Within WC, CaLaPdZn (space group F4̄3m, #216) (using the CaLaPdAu cell parameters) is found to have an electronic density of states near the Fermi level (within about 0.2 eV) of 0.727 states/eV per atom and an average electron speed at the Fermi level of 4.550 10⁵ m/s.

TaVW₂ (space group P2/m, #10) was studied in PBEsol, where its electronic density of states near the Fermi level (within about 0.2 eV) equals 0.836 states/eV per atom, its average electron speed at the Fermi level equals 4.803 10⁵ m/s, its modulus of rigidity (Hill average) equals 83.52 GPa, its Hill-averaged Young's modulus equals 226.3 GPa, its Drude plasma energy ħω_p averaged over directions equals 7.157 eV and its orientation-averaged ρλ product equals 6.482 10⁻¹⁶ Ω m².

Within LDA, NbCu (space group P4/mmm, #123) is found to have an electronic density of states near the Fermi level (within about 0.2 eV) of 0.808 states/eV per atom, an average electron speed at the Fermi level of 5.596 10⁵ m/s, a modulus of rigidity (Hill average) of 60.60 GPa, a Hill-averaged Young's modulus of 164.7 GPa, a stiffness matrix element C11 of 277.3 GPa and a stiffness matrix element C12 of 154.2 GPa.

Ti3Rh (space group Cmcm) was studied in vdW-DF, where its electronic density of states near the Fermi level (within about 0.2 eV) equals 1.072 states/eV per atom.